| compound | symmetry | system | theory | remark | E_form [eV] |
|---|---|---|---|---|---|
| ordered In0.2Al0.8N | Imm2, #44 | neutral N vacancy (next to 2 Al and 2 In), vs. pure elements, 50 atoms/cell | r²SCAN | - | 3.42 |
| SnIrSr5N2 | P4/mmm, #123 | neutral antisite Ir on the Sn sublattice, vs. pure elements, 36 atoms/cell | r²SCAN | not the ground state; doubtful | 3.27 |
| PdGdKO3 | C2/m, #12 | neutral O vacancy (next to 1 Pd), vs. pure elements, 36 atoms/cell | SevenNet-0 (machine-learned potential) | - | 2.65 |
| AlGa2AgSc4 | R-3m, #166 | neutral Ag vacancy, vs. pure elements, 32 atoms/cell | r²SCAN | - | 0.92 |
| CoRh9Ir2 | P4/mmm, #123 | neutral Ir vacancy, vs. pure elements, 48 atoms/cell | PET-OMat-S (machine-learned potential) | not the ground state | 1.58 |
| Mg2BaAs2 | I4/mmm, #139 | neutral Li interstitial defect, vs. pure elements, 45 atoms/cell | GGA-PBEsol | doubtful | 0.93 |
| ReSrBa2O6 | C2/m, #12 | neutral O interstitial, vs. pure elements, 30 atoms/cell | r²SCAN | - | -1.12 |
| Ga2Mg5Ba | Immm, #71 | neutral Ba vacancy, vs. pure elements, 32 atoms/cell | SCAN | doubtful: it includes the strain energy of another functional's geometry | 3.17 |
| LaCu2Zn2 | I4/mmm | neutral Zn-on-La antisite, 25-atom cell, from the pure elements | GGA-PBEsol | - | 2.47 |
| YMnGeO5 | P-1 | neutral Mn vacancy (site 1 of 2), 32-atom cell, from the pure elements | HSE06 | doubtful: it includes the strain energy of another functional's geometry | 8.43 |
| Cu4Te2S | P21/m, #11 | neutral N interstitial defect, vs. pure elements, 28 atoms/cell | r²SCAN+SOC | doubtful: it includes the strain energy of another functional's geometry | 1.99 |
| BiAuCs2 | Cmcm, #63 | neutral antisite Bi on the Au sublattice, vs. pure elements, 32 atoms/cell | rMS-RPBEl | doubtful: it includes the strain energy of another functional's geometry | 1.06 |